Calculated properties

| crystal | symmetry | system | theory | result |
|---|---|---|---|---|
| Cu2 N1 Sr4 | I4/mmm | - | PET-OMat-S (machine-learned potential) | elastic constant C44 12.86 GPa; Poisson's ratio (Hill average) 0.285; longitudinal speed of sound in a polycrystal 3.628 km/s; transverse speed of sound in a polycrystal 1.990 km/s; elastic Debye temperature 213.2 K |
| C1 La1 Si2 Ti2 | P4/mmm | - | GGA-PBEsol | formation energy -0.82 eV per atom |
| Ni1 Ta1 | P4/mmm | - | TPSS | volume 14.1 Å³ per atom |
| wurtzite InSb | P63mc | -1.5% biaxial strain in the (0001) plane | r²SCAN | strain normal to the (0001) plane 0.728 % |